Formula  Symmetry  Case  Functional  Remark  Energy relative to the most stable terrace site [eV]
cubic copper  Fm-3m  adsorbed atomic Cl on the (100) surface, surface: vicinal (9 -1 1) (no reconstruction), step-edge direction: [011], terrace width: 11.4 Å, coverage: 1 Cl per 7.6 Å of step, adsorption site: step, coordination: 2 Cu (step edge) + 2 Cu (terrace)  DFT-PBEsol  not checked against measurements  -0.05